Computed values

compound & space group & case & method & remark & result \\
\hline
the gas-phase reaction Cu(acnac) → Cu + acnac & - & acnac: 4-methylamino-3-penten-2-onato & a collision-limit estimate on r2SCAN-D4//PBE0-D3(BJ) & not checked against measurements & log10 of an upper bound on the high-pressure rate constant in s⁻¹ (200 °C) -20.8; log10 of an upper bound on the high-pressure rate constant in s⁻¹ (300 °C) -14.2; log10 of an upper bound on the high-pressure rate constant in s⁻¹ (400 °C) -9.5 \\
amorphous In-Ga-Zn oxide (In:Ga:Zn = 1:3:2) & - & Ga atom (bonded to 5 O at 1.90 to 2.05 Å), defect-free, quenched sample 1 & r2SCAN meta-GGA & such values missed their lab check; a learned potential made the glass & quadrupole coupling C_Q of ⁷¹Ga 18.4 MHz; field-gradient asymmetry η 0.34 \\
isolated neutral Mn–Sr atom pair & - & pair energy minus the sum of the isolated-atom energies, lowest state found & scalar-relativistic Hartree-Fock & not checked against measurements & interaction energy (0.6 Å apart) 896.3 eV; interaction energy (0.7 Å apart) 531.3 eV; interaction energy (0.8 Å apart) 315.5 eV; interaction energy (0.9 Å apart) 191.3 eV; interaction energy (1 Å apart) 122.3 eV; interaction energy (1.1 Å apart) 80.23 eV \\
step in which adsorbed CH$_3$OH and adsorbed Br react to give adsorbed CH$_3$O and adsorbed HBr on Mo(110) & - & - & optB88-vdW//rev-vdW-DF2 & the same calculation in rev-vdW-DF2 missed its lab check & activation barrier from the separately adsorbed reactants 1.29 eV \\
ZrF$_4$ (amorphous) & - & reaction ZrCl3* + F* + HCl(g) → ZrCl4* + HF(g) at a top Zr atom (originally bonded to 6 F), surface unit cell of 1.39 nm² & RPBE//r2SCAN+rVV10 & not checked against measurements; a state may be metastable; one site of one small amorphous model & reaction energy of the ligand's uptake 0.88 eV \\
Ta$_2$O$_5$ in the amorphous state & - & - & HSE06 on r2SCAN+rVV10 cells & a learned potential made the glass & calculated gap with tail states 4.81 eV \\
gaseous RuH(OOSi(OSiH3)3)(chd)(CO)2 & - & chd: 1,3-cyclohexadiene & ωB97X-D3(BJ) & a species has a lower, rearranged form & dipole moment 6.01 D \\
(0001) surface of 4H-SiC with every top-layer Si atom terminated by a single OH & - & surface O atom (bonded to H and Si, and to O of the adsorbate; donating an H bond to O; level with the adsorbate-free surface's top heavy atom) beside adsorbed atomic O, areal coverage of 1.02 per square nanometer & r2SCAN+rVV10 & an idealized termination; at best metastable, as a reacted form is lower & bond length O-H 0.99 Å; bond length O-Si 1.76 Å; bond length O-O (to the adsorbate) 1.47 Å; hydrogen-bond length from H to its acceptor (donated to O) 1.82 Å \\
gas-phase dissociative ionization e⁻ + CF2=CFCH=CH2 → CH2CHCFCF + F⁺ + 2 e⁻ & - & parent molecule: 1,1,2-trifluoro-1,3-butadiene & CCSD(T)//ωB97X-D3(BJ) & - & thermochemical threshold energy at 0 K 22.80 eV \\
amorphous InGaO_x (In/Ga = 1/5) & - & Ga atom (bonded to 5 O; 3.91 Å from the defect) at interstitial H (charge +1; as a hydroxyl; nearest metals Ga at 2.3 Å, Ga at 2.4 Å, Ga at 2.5 Å, In at 3.1 Å and In at 3.2 Å) & HSE06 on r2SCAN geometries & such values missed their lab check; a learned potential made the glass & quadrupole coupling C_Q of ⁷¹Ga -18.7 MHz \\
bare w-ZnO(10$\bar{1}$0) & - & surface Zn atom (bonded to 3 O; 1.0 Å below the adsorbate-free surface's top heavy atom) beside the adsorbed product of the step Hf(NEtMe)4 → Hf(NEtMe)3* + NEtMe*, areal coverage of 0.75 per square nanometer & r2SCAN ΔSCF on r2SCAN+rVV10 geometries & its lab check passed, but had no case like this; its calibration, in a metal, may not carry over; the product may have lower forms & core-level Zn 2p3/2 binding energy (from the vacuum level of the adsorbate-free surface, calibrated to one measured line) 1026.80 eV \\
ZB InP & - & N at the P position, neutral, defect concentration 1 × 10²⁰ cm⁻³ & PBEsol (partly with r2SCAN force constants) + T-matrix and Boltzmann transport & the same calculation in r2SCAN missed its lab check & lattice thermal conductivity at 300 K (free paths limited by boundaries to 20 nm) 3.79 W/(m K); lattice thermal conductivity at 300 K (free paths limited by boundaries to 100 nm) 8.87 W/(m K); lattice thermal conductivity at 300 K (free paths limited by boundaries to 1000 nm) 20.0 W/(m K) \\
second transition state in the aqueous cleavage of the Si-N bond of SiH2(NH2)-NHSiH3 (a cluster model of hydrogen-rich nitride or polysilazane) by HF with H3O⁺ & - & 3 further explicit waters, etchant at 1 mol/L, its parts already together, associative path; at this point: 4 H transfers & B3LYP-D4/C-PCM & - & Si-N distance (bond to the leaving group) 1.822 Å; magnitude of the imaginary frequency 534 cm-1 \\
tungsten nitride WN & Pm$\bar{3}$m, #221 & F bound to the N vacancy, F neighboring 4 W and 8 N, vacancy creation included, reference states: F$_2$(g) for added F, elemental nitrogen for removed N & r2SCAN meta-GGA & not checked against measurements & solution energy (without zero-point energy) -1.41 eV; solution energy (with zero-point energy) -1.38 eV \\
a-Si$_3$N$_4$ with 4.3 NH$_2$/nm² and 4.3 NH/nm² & - & reaction N-H* + Hf(MeCp)2Me2 → N-Hf(MeCp)2Me* + CH4 (Hf(MeCp)2Me2 = dimethylbis(methylcyclopentadienyl)hafnium) at a full inhibitor layer of acetic acid (bound by AcOH + NH2* → C2H3O2* + NH3; 4.3 per nm²), less one molecule per cell,, 1.16 nm² surface unit cell & ωB97M-V//r2SCAN+rVV10 & not checked against measurements; crowded by its periodic images; its edge-sharing tetrahedra may be unusually reactive; one patch of a glass that a learned potential made; the slab has a lower form & activation barrier (from the adsorbed state) 2.01 eV \\
ScF$_3$(100) (5-fold-coordinated site) & - & reaction ScCl* + F* + SiCl4(g) → ScCl2* + SiFCl3(g) at a top Sc atom (originally bonded to 5 F), surface unit cell of 1.62 nm² & rev-vdW-DF2//r2SCAN+rVV10 & not checked against measurements; a state may be metastable & reaction energy of the ligand's uptake -0.05 eV \\
5-layer stack of WSe2 in AbA BcB CbC BaB AcA stacking & - & sites labeled bottom to top, uppercase for anions and lowercase for cations & HSE06-D3(BJ) on r2SCAN+rVV10 geometries & not checked against measurements & electrostatic potential step (vacuum above minus below) -135.9 mV; out-of-plane 2D polarization (positive upward) -1.203 pC/m \\
m-ZrO$_2$ & - & oxygen divacancy (Vac$_{O}$–Vac$_{O}$), charge -1, spin 1/2, on the O site with 4 Zr at a mean 2.21 Å and the O site with 4 Zr at a mean 2.21 Å, about Ci symmetry, nucleus: Zr with 7 O at 2.05 to 2.28 Å, 4.07 Å from the atom with the most spin, mean of 2 alike & HSE06 hybrid DFT & not checked against measurements & quadrupole coupling eQVzz/h of ⁹¹Zr -23.7 MHz; field-gradient asymmetry η 0.41 \\
In-Ga-Zn oxide (amorphous, 1:1:2 metal atomic ratio) & - & Zn atom (bonded to 4 O at 1.91 to 1.99 Å), defect-free, melt-quenched sample 1 & HSE06 on r2SCAN geometries & such values missed their lab check; a learned potential made the glass & quadrupole coupling C_Q of ⁶⁷Zn 23.5 MHz \\
In-Ga-Zn oxide (amorphous, 4:1:1 metal atomic ratio) & - & In atom (bonded to 6 O at 2.06 to 2.48 Å), defect-free, melt-quenched sample 1 & HSE06 on r2SCAN geometries & such values missed their lab check, which had only other elements; a learned potential made the glass & quadrupole coupling C_Q of ¹¹⁵In 321 MHz \\
GaN (wurtzite, compensated vacancies, cation sites 2.08% vacant, N sites 2.08% vacant) & - & free of stress, Ga$_{47}$N$_{47}$ per cell, coherent 180° polarization switching through the hexagonal layered form & DFT (PBEsol) & - & spontaneous polarization (half the charge switched along c) 128.5 μC/cm² \\
α-cristobalite SiO2(101) with 4.9 single silanols per nm² & - & C atom (in a molecule with no bond to the surface; bonded to 3 H and C; one of 2 alike) of intact adsorbed Hf(MeCp)2Me(OMe), coverage 0.61 per nm² & HSE06 ΔSCF on r2SCAN+rVV10 geometries & not checked against measurements & core-level C 1s binding-energy shift (relative to C bonded to 3 H and C in gaseous Hf(MeCp)2Me(OMe)) -0.23 eV \\
amorphous Ga2O3 & - & O atom (neighbours Ga at 1.89 Å (which has 5 O), Ga at 1.90 Å (4 O), Ga at 1.93 Å (4 O); 3.84 Å from the defect) at an O vacancy (charge +2; the missing O was bonded to 3 Ga; nearest metals Ga at 1.7 Å, Ga at 2.0 Å, Ga at 2.0 Å, Ga at 3.0 Å and Ga at 3.5 Å), 1 eV broadening, energy scale calibrated to ZnO's measured peak & r2SCAN with a full core hole & such values missed their lab check; a learned potential made the glass; includes a lasting rearrangement of the glass & onset of the O K-edge absorption (where the cross-section reaches 0.25 Mb) 533.01 eV; centroid of the O K-edge absorption (over 528 to 548 eV) 538.64 eV; peak energy of the O K-edge absorption (1st of 3 peaks) 534.8 eV; peak energy of the O K-edge absorption (2nd of 3 peaks) 539.2 eV; peak energy of the O K-edge absorption (3rd of 3 peaks) 543.4 eV \\
amorphous InGaZnO4 of low density (5.53 g/cm³) & - & O atom (neighbours Ga at 1.87 Å (which has 5 O), In at 2.06 Å (5 O), In at 2.22 Å (5 O); 2.8 Å from the defect) at an O vacancy holding two H (charge 0; as two H on metals; the missing O was bonded to 1 In and 2 Ga; nearest metals Ga at 1.6 Å, In at 2.2 Å, Ga at 2.5 Å, Zn at 2.9 Å and Ga at 3.6 Å) & HSE06 on r2SCAN geometries & such values missed their lab check; a learned potential made the glass & quadrupole coupling C_Q of ¹⁷O 4.33 MHz; field-gradient asymmetry η 0.57 \\
wurtzite GaN with Be on 12.5% of the cation sites and Hf on 12.5% of the cation sites & - & stress-free, one quasi-random Ga36Be6Hf6N48 cell, single domain & DFT-LDA & not checked against measurements & elastic constant C11 324 GPa; elastic constant C12 140 GPa; elastic constant C13 125 GPa; elastic constant C33 292 GPa; elastic constant C44 87 GPa \\
first transition state in the aqueous cleavage of the Si-Si bond of SiH2-Si on an edge of a ten-atom cage cut from silicon and capped with H, as on a (100) face (a cluster model of silicon) by OH⁻ & - & 3 further explicit waters, etchant at 1 mol/L, associative path; at this point: Si-O forms & B3LYP-D4/C-PCM & - & Si-Si distance (bond to the leaving group) 2.340 Å; magnitude of the imaginary frequency 120 cm-1; Si-O distance (forming bond) 2.359 Å; angle between the forming bond and the bond to the leaving group 87 degrees \\
isolated neutral Cl–Tc atom pair & - & most stable electronic state found within the spin-unrestricted approach & scalar-relativistic r2SCAN & - & net number of unpaired spins (2 Å apart) 4 \\
the gas-phase reaction Cr(thd)3 → Cr(thd)2 + thd & - & thd: 2,2,6,6-tetramethyl-3,5-heptanedionato & PBE0-D3(BJ) & not checked against measurements & bond dissociation enthalpy at 298 K 339.2 kJ/mol; reaction entropy at 298 K and 1 bar 245 J/(mol K) \\
crystalline MnCl$_2$ & R-3m & etch reaction MnCl2(s) + CO(g) → MnCl2(CO)(g) & ωB97M-V//r2SCAN+rVV10 & only r2SCAN+rVV10 has a lab check's verdict & overall reaction energy per atom removed 2.15 eV \\
SiH$_2$N(C(CH$_3$)(NCH(CH$_3$)$_2$))(CH(CH$_3$)$_2$)* dissociation on Si-terminated CoSi$_2$(111) (forming SiHN(C(CH$_3$)(NCH(CH$_3$)$_2$))(CH(CH$_3$)$_2$)* + H*) & - & - & r2SCAN+rVV10//rev-vdW-DF2 & not checked against measurements & reaction energy (each species adsorbed separately) -0.21 eV \\
reaction Ru(cymene)(tmm)(g) + 4 CH3CH2OH(g) → Ru(s) + 4 CH3CHO(g) + 7 C2H4(g) & - & cymene: p-cymene, tmm: trimethylenemethane & optB88-vdW//rev-vdW-DF2 & this method missed its lab check, putting depositions too far uphill & electronic reaction energy 5.25 eV; reaction free energy with each gas at 1 bar (200 °C) -0.43 eV; reaction free energy with each gas at 1 bar (300 °C) -1.45 eV; reaction free energy with each gas at 1 bar (400 °C) -2.46 eV \\
AlMe3 adsorbed on bare amorphous HfO2 & - & molecular adsorbate, areal density 0.84 nm⁻² & ωB97M-V//r2SCAN+rVV10 & not checked against measurements; one small patch, and a learned potential made the glass; counts from the monomer, though the vapour can be largely dimers & adsorption energy (negative if bound) -2.60 eV \\